Simulation summary

elementary step SiH3Cl* → SiH2Cl* + H* on RuSi(110) (CsCl structure, Ru/Si termination) precovered with 14.4 Si nm⁻², surface cell area 0.97 nm² by optB88-vdW//rev-vdW-DF2 (remark: not checked against measurements; the surface itself rearranges) => reaction energy (each species adsorbed separately) -0.55 eV
layered hexagonal (held flat) GaN with Mg on 8.33% of the cation sites and Ti on 8.33% of the cation sites, clamped to the wurtzite phase's (0001) plane at -2% biaxial strain, one quasi-random Ga40Mg4Ti4N48 cell by PBEsol (remark: not checked against measurements) => energy relative to the wurtzite film 545.4 meV per formula unit